{"formula": "Y2MgIr2", "sg": "Immm", "xc": "r2SCAN", "energy of formation [eV/atom]": -0.8}